First-principles data

transition-state theory on ωB97M-V//PBE0-D3(BJ) run on gas-phase reaction ZnH(OH) → Zn + H2O (remark: not checked against measurements; the program warned about an electronic state) finished: log10 of the HPL rate constant k∞ in s⁻¹ at 200 °C = -17.4, log10 of the HPL rate constant k∞ in s⁻¹ at 300 °C = -11.9, log10 of the HPL rate constant k∞ in s⁻¹ at 400 °C = -8.0
r2SCAN+rVV10//rev-vdW-DF2 run on OH(ads) on NiSi(111) with Ni/Si termination (remark: the same calculation in rev-vdW-DF2 missed its lab check) finished: reaction energy of formation from gaseous H2O and gaseous H2 = -1.57 eV
HSE06 on r2SCAN geometries run on F-43m InAs host with cadmium incorporated at 3.7% of the indium lattice positions (6.6×10²⁰ cm⁻³), periodic array of neutral dopants, at the undoped r2SCAN+rVV10 lattice, no spin-orbit coupling (remark: not checked against measurements) finished: host-core-aligned shift of the valence band maximum (VBM) with doping = 0.107 eV, VBM spectral weight = 96 %, fraction of the valence band edge state on cadmium = 2.4 %, ΔEC on doping (host-core aligned) = 0.074 eV, CBM spectral weight = 99 %, Cd-projected weight of the conduction-band edge = 1.1 %
PBEsol on r2SCAN geometries run on interstitially incorporated B in amorphous TaN, relaxed from the largest voids, mean over sites (remark: the same calculation in r2SCAN missed its lab check; a learned potential made the glass; single hops understate the barrier to diffusion) finished: activation energy of the lowest-barrier elementary jump = 1.05 eV, E_sol at the saddle point of the easiest hop, referenced to bulk B = 1.33 eV